First-principles data

Formula, Space group, System, Functional, Result
palladium (Pd), #63, -, PBEsol, electronic DOS in a window of about ±0.4 eV centered on the Fermi energy 1.805 states/eV per atom
Zr3RhNiAuZn3, P3, -, r2SCAN+rVV10, electronic DOS in a window of about ±0.4 eV centered on the Fermi energy 0.612 states/eV per atom
face-centered cubic cobalt metal, -, "In_Co, site fraction 1/27", PBEsol, electronic DOS in a window of about ±0.4 eV centered on the Fermi energy 1.070 states/eV per atom; spin polarisation in the vicinity of the Fermi level -60.80 %; M_tot per cell 41.22 Bohr magnetons; maximum site-projected spin moment 1.711 Bohr magnetons
Sn4As3S, #65, "Pb_Sn (next to 5 As and 1 S), site fraction 1/16", PBEsol, electronic DOS in a window of about ±0.4 eV centered on the Fermi energy 0.416 states/eV per atom